an O vacancy in amorphous In-Ga oxide (In:Ga = 3:1), 180-atom sample no. 6 by DD-PBE0 + transition-state theory with r2SCAN prefactors (remark: a learned potential made the glass; not checked against measurements; corrected for the glass's own relaxation) → log₁₀ D$_{eff}$ (cm² s⁻¹) at 300 °C, accounting for trapping in charge state 0, with the Fermi level at the conduction-band minimum -12.1